PBEsol gives O_i at the bcc Mo Σ33 (-2 -13 5)/(-3 -3 2) asymmetric boundary (33.6°) (90 sites prescreened with a machine-learned potential, this one at rank 76 from the most stable, 0.72 solute atoms per square nanometre) (remark: not checked against measurements) a segregation energy relative to the most stable bulk Mo site (negative = bound) of -0.47 eV.